PET-OMat-S+D3(BJ) (machine-learned potential) predicts that ZrSiC2 (P3m1) (P3m1 order with 38% unlike pairs) has a G_H of 41.77 GPa, a VRH-averaged elastic modulus E of 115.3 GPa, a maximum phonon frequency at Γ (simulation cell) of 803.6 1/cm, a total energy with respect to the P63mc-ordered phase of -37.99 meV atom⁻¹ and a Poisson's ratio (Voigt–Reuss–Hill average) of 0.380.